Simulation summary

At the r2SCAN meta-GGA level, orthorhombic CoFeP (Pnma) shows a calculated density of 7.50 g cm⁻³, a formation energy with respect to competing phases of -30 meV/atom, a cohesive energy per atom of 4.69 eV atom⁻¹ and a DOS at EF of 0.25 per eV per atom.
According to r2SCAN meta-GGA, orthorhombic AgSTl (Pnma) has a calculated density of 7.84 g cm⁻³, a formation energy with respect to competing phases of 12 meV/atom and a cohesive energy per atom of 2.92 eV atom⁻¹.
At the r2SCAN+rVV10 level, rhombohedral Br₆GdKNa₂ (R3) shows a calculated density of 3.70 g cm⁻³, a formation energy with respect to competing phases of 33 meV/atom and a cohesive energy per atom of 3.59 eV atom⁻¹.
At the r2SCAN+rVV10 level, orthorhombic InSbSn (Pnma) shows a calculated density of 7.14 g cm⁻³, a formation energy with respect to competing phases of 234 meV/atom, a cohesive energy per atom of 2.87 eV atom⁻¹ and a DOS at EF of 0.44 per eV per atom.